{"formula": "heavily doped InGaZnO4 (R3m) in which 3.1×10²¹ thallium atoms per cm³ replace 25% of the zinc atoms", "case": "crystal with Ga and Zn in separate layers, periodic array of neutral dopants, at the undoped r2SCAN lattice, no spin-orbit coupling", "xc": "HSE06 on r²SCAN geometries", "remark": "not checked against measurements; its carriers are neither clearly free nor bound; the conduction band edge is ill-defined", "doping-induced shift of the lowest sublevel of the split conduction band edge (majority spin) [eV]": -1.113, "fraction of the majority-spin conduction-band-edge spectral weight in the lowest of its split levels [%]": 77, "doping-induced shift of the second-lowest sublevel of the split conduction band edge (majority spin) [eV]": 1.731, "spectral weight of level 2 (second-lowest in energy) of the split conduction band edge, majority spin [%]": 21}